Calculated properties

a-In–Ga–Sn–O (18 at.% In, 11.5 at.% Ga, 8.8 at.% Sn and 61.8 at.% O); r2SCAN+rVV10 (remark: a learned potential made the glass); dens.: 6.42 g/cm^3
amorphous In38Al29Sn17Ga16 oxide; r2SCAN+rVV10 (remark: a learned potential made the glass); dens.: 5.72 g/cm^3
a-AsSe (atomic ratio As:Se = 16:84); r2SCAN+rVV10 (remark: a learned potential made the glass); dens.: 4.29 g/cm^3
amorphous Ge36S36Te28; r2SCAN+rVV10 (remark: a learned potential made the glass); mass density ρ_m: 4.113 g/cm^3; tensile modulus: 22.455 GPa; ⟨CN⟩: 2.717; mean nearest-neighbour bond distance: 2.426 angstrom; formation energy per atom (E_form): -0.127 eV per atom